Computed values

TlAsF<sub>6</sub> [R-3], ε<sub>biax</sub> = +3% in the (11-20) plane | BEEF-vdW | calculated E<sub>gap</sub>: 4.7 eV
In<sub>3</sub>MgO [Pm-3m] | MACE-MPA-0 (machine-learned potential) (remark: without LO-TO splitting) | highest phonon wavenumber at q = 0 (without LO–TO splitting): 219 cm⁻¹
Sn<sub>2</sub>CaSrO<sub>6</sub> [Imm2] | SevenNet-0+D3(BJ) (machine-learned potential) | formation energy from the elements: -2.4 eV/atom
NaGaGeO4 [I-4] | SevenNet-l3i5 (machine-learned potential) (remark: without LO-TO splitting) | highest phonon wavenumber at q = 0 (without LO–TO splitting): 785 cm⁻¹
AuLiPd<sub>2</sub>Sc<sub>2</sub> [Amm2] | PET-MAD-S 1.6 (machine-learned potential) (remark: without LO-TO splitting) | highest phonon wavenumber at q = 0 (without LO–TO splitting): 418 cm⁻¹
BiLi<sub>2</sub>K [Pmmn] | PBEsol | average volume per atom: 28 Å³/atom
ordered MgSe<sub>0.5</sub>Te<sub>0.5</sub> [P4/mmm] | r2SCAN (remark: without LO-TO splitting) | highest phonon wavenumber at q = 0 (without LO–TO splitting): 242 cm⁻¹
ScPdF6 [P-1] | PET-OMat-S (machine-learned potential) | G<sub>VRH</sub>: 21.60 GPa | Young's modulus (Voigt–Reuss–Hill average): 47.89 GPa | ν<sub>VRH</sub>: 0.109 | polycrystalline longitudinal sound velocity: 3.621 km s⁻¹ | S-wave velocity of the polycrystalline material: 2.399 km s⁻¹ | θ<sub>D</sub> from the mean sound velocity: 319.1 K
Sb2Se2Te [R3m] | HSE06+D3(BJ) | calculated E<sub>gap</sub>: 0.4 eV
stibnite Sb<sub>2</sub>S<sub>3</sub>, ε<sub>biax</sub> = +1.5% in the (001) plane | rVV10 (remark: without LO-TO splitting) | highest phonon wavenumber at q = 0 (without LO–TO splitting): 310 cm⁻¹
InAgSTe [I2<sub>1</sub>2<sub>1</sub>2<sub>1</sub>] | PBEsol | average volume per atom: 28 Å³/atom
Hf<sub>2</sub>BiNaO<sub>6</sub> [Imm2], uniaxial strain ε = -1% along [001] | HSE06 | average volume per atom: 13 Å³/atom
Al<sub>3</sub>RhRu<sub>2</sub> [Cmmm], keeping the Ru<sub>2</sub>NiAl<sub>3</sub> lattice | r2SCAN | mean NN distance: 2.545 Å | average Rh-site bond length (14 nearest neighbors): 2.723 Å
La<sub>2</sub>SrS<sub>2</sub>H<sub>4</sub> [I4/mmm] | r2SCAN | m<sub>h</sub>* (harmonic average over directions): 0.507 m_e
AlInSc<sub>2</sub>N<sub>4</sub> [C2/m], uniaxial strain ε = -2.4% along [100] | PET-MAD-S 1.6 (machine-learned potential) | average volume per atom: 11 Å³/atom
GdNaSe<sub>2</sub> [R-3m], ε<sub>biax</sub> = -2.4% in the (0001) plane, all other strains zero | BLYP+U | largest local spin magnetic moment μ<sub>spin</sub>: 6.865 μ_B